DFT results

When a surface Cu atom (bonded to 9 Cu, and to Cl of the adsorbate; level with the adsorbate-free surface's top heavy atom; one of 2 alike) beside intact adsorbed SiCl3 on pristine copper (111) substrate (coverage = 1.14/nm2) is calculated with PBEsol ΔSCF on r2SCAN+rVV10 geometries (remark: its lab check passed, but had no case like this), the core-level Cu 2p3/2 binding energy (from the Fermi level, calibrated to one measured line) is 932.60 eV and the core-level Cu 2p3/2 binding-energy shift (relative to the substrate's own line) is -0.21 eV.